cubic CaHgSi(100) surface (#216)
functional: r2SCAN
vacuum work function: 3.13 eV

TiBeSi (P63/mmc), (10-12) surface
functional: r2SCAN
vacuum work function: 4.61 eV

hexagonal Al5Ti(10-11) surface (#182)
functional: r2SCAN
vacuum work function: 4.24 eV

Fe3Cu2Au3 (P4/mmm), (104) surface
functional: r2SCAN
vacuum work function: 4.77 eV

CsIn2SbAs (R-3m), (10-14) surface
functional: r²SCAN+rVV10
vacuum work function: 3.49 eV

Ag3Br (I4/mmm), (001) surface
functional: r²SCAN+rVV10
vacuum work function: 5.64 eV

trigonal CuMn3Ni2(10-12) surface (#164)
functional: r2SCAN
vacuum work function: 4.46 eV

tetragonal Ca3O4Y(101) surface (#139)
functional: PBEsol
vacuum work function: 2.58 eV

cubic AlBeNi2(331) surface (#225), ISPIN = 1
functional: r2SCAN
vacuum work function: 4.75 eV

Cu3Ga3Al4 (Im-3m), (110) surface
functional: r2SCAN
vacuum work function: 4.31 eV

orthorhombic CaIrSi(101) surface (#62)
functional: r2SCAN
vacuum work function: 2.38 eV

rhombohedral Co3MnY2(01-15) surface (#166)
functional: r2SCAN
vacuum work function: 3.37 eV